Compound  Space group  System  observed  Theory  Theoretical VBM–CBM gap [eV]
GaAl2As2P  Cm  (010) surface, 10.0 Å film  -  HSE06@PBE  1.58
AgKSiO3  C2/c  -  -  PBE0@PBE  3.82
Zn3CdMgS5  R3m  (11-20) slab, 5.8 Å thick layer  -  revPBE+D3(BJ)  2.92
zinc-blende AlAs  -  (110) slab, 16.2 Å thick layer  bulk AlAs (F-43m): band gap = 2.16 eV (approximate)  PBE+D3(BJ)  0.97